Simulation summary

formula	system	functional	remark	result
AlN(10-10) with one OH on each surface Al atom and one H on each surface N atom	N atom (in C8H25HfN4; bonded to H, 2 C and Hf) of reacted Hf(NMe2)4 (split into C6H18HfN3 (on O) and C2H7N (with H from the slab, with no bond to the surface)), coverage = 1.08/nm2	PBEsol ΔSCF on r2SCAN+rVV10 geometries	not checked against measurements; the surface is metastable, as it has a lower form; other products may be lower	N 1s binding energy shift relative to N bonded to 2 C and one Hf in gas-phase TDMAH 1.05 eV
hydroxylated monoclinic HfO₂(-111) surface (2.3 terminal OH/nm², 2.3 bridging OH/nm²)	N atom (in C12H30N4W; bonded to C and W) of reacted W(NtBu)2(NMe2)2 (turned into C12H31N4OW (with OH from the slab, on Hf and O)), coverage = 0.57/nm2	PBEsol ΔSCF on r2SCAN+rVV10 geometries	not checked against measurements; other products may be lower	core-level N 1s binding-energy shift (relative to N bonded to C and W in gaseous W(NtBu)2(NMe2)2) 0.36 eV
α-cristobalite SiO₂(101) surface with 4.9 single silanol groups per nm²	N atom (in C4H12NOSi; bonded to H, C and Si; accepting an H bond from O, donating an H bond to O) of the adsorbed product of the step O-SiH2(NHtBu)* + OH → O-SiH(NHtBu)(OH)* + H (earlier: SiH2(NHtBu)2 binds at O-H and loses NHtBu as tBuNH2), coverage = 0.61/nm2	r2SCAN ΔSCF on r2SCAN+rVV10 geometries	not checked against measurements; the product may have lower forms	core-level N 1s binding-energy shift (relative to N bonded to H, C and Si in gaseous SiH2(NHtBu)2) 0.45 eV; initial-state part of the N 1s shift (relative to N bonded to H, C and Si in gaseous SiH2(NHtBu)2) 1.12 eV; final-state (screening) part of the N 1s shift (relative to N bonded to H, C and Si in gaseous SiH2(NHtBu)2) -0.67 eV